Nd8MnGa7O24 in P-1 by r2SCAN+U (remark: 4f moments left out; the magnetic order is undecided) => largest atomic moment 3.34 μB, magnetisation 0.10 T, lead of parallel spins over the best other order 0.0 meV per magnetic atom
MnFeCo2 in Fm-3m, #225 by DFT-r2SCAN => largest atomic moment 3.14 μB, magnetisation 2.31 T, size of the spin polarisation at Fermi level 29 %, lead of parallel spins over the best other order 243 meV per magnetic atom
Cu2TiS4 in Imma, #74 by DFT-r2SCAN => volume 17.8 Å³ per atom
La2WN3 in C2/m, #12 by DFT-r2SCAN => shear modulus 85 GPa, Young's modulus 219 GPa